Calculated properties

Ga₂PdY₂ [C2/m], (010) facet, 4.3 Å thick layer | DFT (PBEsol) | E_vac − EF: 3.70 eV
W4MoS6Te4, Cl substituting for S (site 2 of 6) in a sheet, 1 in 18 | DFT (PBEsol) (remark: doubtful) | E_vac − EF: 3.52 eV